Computed values

trigonal Zn2PCl (P3m1) (+3% equibiaxial strain in (0001)) was studied in r²SCAN+D3(BJ), where its atomic volume equals 23 Å3/atom.
Within SevenNet-0 (machine-learned potential), WCr3N4 (P-6m2) (-1.6% biaxial strain in the (11-20) plane) is found to have an atomic volume of 9 Å3/atom.
Within r2SCAN meta-GGA, monoclinic Sc3BN4 (P21/m) is found to have a formation energy from the elements of -1.6 eV per atom.
Within PBE0@PBE, rhombohedral ZnSnO3 (R3c) (-2.4% equibiaxial strain in (0001)) is found to have a calculated E_g of 3.6 eV. In experiments on unstrained ZnSnO3 (R3c), the band gap is 3.4 eV.